Calculated properties

Compound & System & Functional & Remark & Result \\
\hline
amorphous In-Ga-Zn oxide (In:Ga:Zn = 1:4:1) & O atom (bonded to 1 In and 3 Ga; 3.72 Å from the defect) at interstitial H (charge -1; as a hydroxyl; nearest metals Ga at 2.5 Å, Ga at 2.5 Å, Ga at 2.7 Å, Ga at 2.9 Å and Zn at 2.9 Å) & LAK on r²SCAN geometries & such values missed their lab check; a learned potential made the glass; metals trap two of the electrons, and in HSE06 such forms are almost never as stable as charge +1; includes a lasting rearrangement of the glass & quadrupole coupling C_Q of ¹⁷O 1.77 MHz \\
a-In-Ga-O (cation ratio In:Ga = 1:5) & O atom (bonded to 1 In and 3 Ga; to 3 Ga without the defect; 2.93 Å from the defect) at an O vacancy holding two H (charge 0; as two H on metals; the missing O was bonded to 3 Ga; nearest metals Ga at 1.9 Å, Ga at 1.9 Å, Ga at 2.1 Å, Ga at 3.1 Å and Ga at 3.6 Å) & r²SCAN & such values missed their lab check; a learned potential made the glass & quadrupole coupling C_Q of ¹⁷O 5.17 MHz; field-gradient asymmetry η 0.64 \\